Within DFT-r2SCAN, trigonal intermetallic LaScZn₂Ga₂ (P3̄m1, trigonal) is found to have a volume of 20.2 Å^3/atom.

triclinic Ba₈Ga₁₀O₅(BO₃)₁₂ (P1̄, triclinic) was studied in DFT-r2SCAN, where its ΔH_f equals -2.65 eV/atom.